Calculated properties

Calculations on LaV2Si2C (P4/mmm) with MACE-MPA-0 (machine-learned potential) yield a volume of 16 Å³ per atom.